Th2S3-type dititanium trioxide, +3% (001) biaxial strain by PBE => longest distance from O to its first shell of neighbours 2.245 Å, strain normal to the (001) plane -2.211 %
scandium copper indium oxide (ScCu2InO4) (C2/m, No. 12), +2.4% (100) biaxial strain by PBEsol => longest distance from O to its first shell of neighbours 1.820 Å, strain normal to the (100) plane -1.535 %
KHAs2O6 (P21/c), +3.6% biaxial strain in the (100) plane by PBE => longest distance from O to its first shell of neighbours 1.953 Å, strain normal to the (100) plane -2.488 %
silicon(IV) oxide (P2_12_12_1, No. 19), +0.75% (100) biaxial strain by PBE => longest distance from O to its first shell of neighbours 1.626 Å, strain normal to the (100) plane 0.154 %
Sr2PtO2S2 (Imm2, No. 44), -1% uniaxial strain parallel to [001] by PBE => longest distance from O to its first shell of neighbours 2.110 Å, mean transverse strain 0.223 %
Nb2O5 (Pmmn), +2.25% biaxial strain in the (010) plane by r2SCAN => longest distance from O to its first shell of neighbours 2.167 Å, strain normal to the (010) plane -1.771 %
calcium zinc oxide (CaZn3O4) (Amm2, No. 38), -1% (010) biaxial strain by r2SCAN => longest distance from O to its first shell of neighbours 2.250 Å, strain normal to the (010) plane 1.137 %
Cu2InAlO4 (C2/m), +1% biaxial strain in the (010) plane by PBEsol => longest distance from O to its first shell of neighbours 2.202 Å, strain normal to the (010) plane -0.828 %
titanium hafnium oxide (TiHf2O6) (C222, No. 21) by PBEsol => longest distance from O to its first shell of neighbours 1.942 Å
HfSnO4 (Cmmm), -2.4% uniaxial strain along [100] by PBEsol => longest distance from O to its first shell of neighbours 2.091 Å, mean transverse strain 0.416 %
tantalum vanadium oxide (Ta3VO10) (Pm, No. 6), -2% uniaxial strain parallel to [010] by PBE => longest distance from O to its first shell of neighbours 2.240 Å, mean transverse strain 0.617 %
CuFeV4O12 (P-1), -1% uniaxial strain along [100] by LDA => longest distance from O to its first shell of neighbours 2.007 Å, mean transverse strain -0.698 %